Formula  Symmetry  System  Theory  Remark  Result
Zr2NiCu  P21/m  -  HSEsol+SOC  -  density of states within about 0.2 eV of the Fermi level 0.479 states/eV per atom
SrLa5Ag6  -  (010) film, about 8 Å thick ({110} on the underlying cubic axes)  DFT (LDA)  doubtful  density of states within about 0.2 eV of the Fermi level 1.146 states/eV per atom
Si2C  I41/amd  (110) surface, 5.7 Å film  DFT-PBEsol  -  density of states within about 0.2 eV of the Fermi level 0.411 states/eV per atom
RhAuIn4  -  (101) film, about 7 Å thick ({111} on the underlying cubic axes), with Al for the outermost In  DFT (LDA)  doubtful  density of states within about 0.2 eV of the Fermi level 0.598 states/eV per atom
W2IrRh(100) surface  I4/mmm  film thickness 7.7 Å  DFT-PBEsol  -  density of states within about 0.2 eV of the Fermi level 0.956 states/eV per atom
BaNiGa2(10-10) surface  R-3m  film thickness 7.2 Å  DFT-PBEsol  -  density of states within about 0.2 eV of the Fermi level 0.866 states/eV per atom
Co4Ni5(001) surface  I4/mmm  film thickness 5.2 Å  HISS  doubtful: the run may have ended in a false, metastable or unconverged electronic or spin state  density of states within about 0.2 eV of the Fermi level 0.179 states/eV per atom; spin polarisation near the Fermi level 45.98 %; largest spin moment on one atom 2.365 μB
FeAuSb4(010) surface  P21/c  film thickness 12.8 Å  DFT-HSE06  -  density of states within about 0.2 eV of the Fermi level 0.316 states/eV per atom; spin polarisation near the Fermi level 11.50 %; largest spin moment on one atom 2.557 μB
DyAl3  -  (111) film, about 7 Å thick, with Sc for the outermost Dy  DFT-PBEsol  -  density of states within about 0.2 eV of the Fermi level 1.171 states/eV per atom; largest spin moment on one atom 4.732 μB
CaRu2As2  I4/mmm  (100) surface, 6.2 Å film  DFT-HSE06  -  density of states within about 0.2 eV of the Fermi level 0.325 states/eV per atom
V3Mn2Co(110) surface  P4/mmm  film thickness 8.1 Å  DFT-PBEsol  -  density of states within about 0.2 eV of the Fermi level 0.937 states/eV per atom; spin polarisation near the Fermi level 12.62 %; largest spin moment on one atom 0.725 μB
SrZn2GeSi  I4mm  -  r2SCAN+SOC  -  density of states within about 0.2 eV of the Fermi level 0.167 states/eV per atom
Cr4N(010) surface  Fdd2  film thickness 9.2 Å  DFT (LDA)  -  density of states within about 0.2 eV of the Fermi level 1.027 states/eV per atom
Zr4Mn  I4/m  (110) surface, 11.0 Å film  DFT-r2SCAN  -  density of states within about 0.2 eV of the Fermi level 1.103 states/eV per atom
FeCo3Pd3  Imm2  (010) surface, 8.9 Å film  DFT-HSE06  -  density of states within about 0.2 eV of the Fermi level 0.315 states/eV per atom; spin polarisation near the Fermi level -30.62 %; largest spin moment on one atom 3.495 μB
TiAl5  Cmmm  (010) surface, 12.5 Å film  DFT (LDA)  -  density of states within about 0.2 eV of the Fermi level 0.485 states/eV per atom